- ordered W0.5Mo0.5S2 (space group R3m), +2% biaxial strain parallel to (0001): GFN1-xTB (tight binding) reciprocal of the direction-averaged inverse hole effective mass 0.600 m_e, E_strained − E_unstrained 8.781 meV per atom, mean in-plane stress σ∥ (positive = tensile) 4.001 GPa
- AgLiN2O4 (space group Cm): DFT (PBE) (remark: doubtful) reciprocal of the direction-averaged inverse hole effective mass 2.245 m_e
- SrPbTi2O6 (space group P4/mmm), +2% biaxial strain in the (001) plane, other dimensions held: DFT (PBEsol) (remark: doubtful) reciprocal of the direction-averaged inverse hole effective mass 1.425 m_e
- AlN3Sc2 (space group P-3m1), under uniaxial strain of +2% in the [11-20] direction, other dimensions fixed: DFT (PBEsol) (remark: doubtful: the gap is so narrow that the bands may be inverted) reciprocal of the direction-averaged inverse hole effective mass 0.424 m_e
- NaInO2 (sodium indate) (space group R-3m), +2.4% biaxial strain in (0001), no Poisson relaxation: DFT (PBE) (remark: doubtful) reciprocal of the direction-averaged inverse hole effective mass 2.019 m_e
- Pb2ZrTiO6 (PZT 50/50) (space group Pmm2): DFT-LDA reciprocal of the direction-averaged inverse hole effective mass 0.533 m_e
- ordered MoS1.5Te0.5 (space group P3m1), -4.5% biaxial strain parallel to (0001): GLLB-SC reciprocal of the direction-averaged inverse hole effective mass 0.793 m_e
- GaO3Sc (space group Cm), -1.6% biaxial strain parallel to (010): r2SCAN meta-GGA (remark: doubtful) reciprocal of the direction-averaged inverse hole effective mass 1.947 m_e
- PbAl2TiO6 (space group P4/mmm), on the lattice of PbAl2HfO6: r2SCAN meta-GGA reciprocal of the direction-averaged inverse hole effective mass 0.417 m_e
- O8Sn3V2, sheet: DFT (PBE) reciprocal of the direction-averaged inverse hole effective mass 1.375 m_e
- AlAs3Ga5P3 (space group Cm): DFT (PBEsol) reciprocal of the direction-averaged inverse hole effective mass 0.171 m_e
- AlIn2N3 (space group P-3m1), +2.4% axial strain in the [11-20] direction: WC reciprocal of the direction-averaged inverse hole effective mass 0.631 m_e
- Ba2ZrSnO6 (space group Fm-3m): DFT (PBE) (remark: doubtful) reciprocal of the direction-averaged inverse hole effective mass 1.194 m_e
- GaVC2 (space group Cm): r2SCAN meta-GGA reciprocal of the direction-averaged inverse hole effective mass 2.987 m_e
- Cs2F6Pb (space group Fm-3m), under 2 GPa: DFT (PBE) (remark: doubtful) reciprocal of the direction-averaged inverse hole effective mass 5.675 m_e
- ordered SnS1.75Se0.25 (space group Pm): DFT-LDA reciprocal of the direction-averaged inverse hole effective mass 0.711 m_e
- S5Se2Zn7 (space group I-4m2), strained +3.38% in shear between [001] and [100]: PBEsol+D3 reciprocal of the direction-averaged inverse hole effective mass 0.362 m_e
- AlGa2N4Sc (space group Pm): DFT-LDA reciprocal of the direction-averaged inverse hole effective mass 2.490 m_e
- Ge2Sc2Te5 (space group Cm): DFT-LDA reciprocal of the direction-averaged inverse hole effective mass 0.241 m_e
- ordered GeS0.5Te0.5 (space group Cm), +2% biaxial strain in (001), no Poisson relaxation: DFT (PBE) reciprocal of the direction-averaged inverse hole effective mass 0.321 m_e, E_strained − E_unstrained 4.581 meV per atom, mean in-plane stress σ∥ (positive = tensile) 1.383 GPa
- AgLi5O2S (space group P4/mmm), -0.75% axial strain in the [100] direction: DFT (PBEsol) reciprocal of the direction-averaged inverse hole effective mass 1.118 m_e, E_strained − E_unstrained 0.290 meV per atom, σ_uniaxial (tensile > 0) -0.702 GPa
- BCdNaO3 (space group C2/c): LAK reciprocal of the direction-averaged inverse hole effective mass 1.631 m_e
- α-GaPO4 (space group P3121): r2SCAN meta-GGA (remark: doubtful) reciprocal of the direction-averaged inverse hole effective mass 6.566 m_e
- Ge2N2O (space group Imm2): DFT (PBEsol) reciprocal of the direction-averaged inverse hole effective mass 1.355 m_e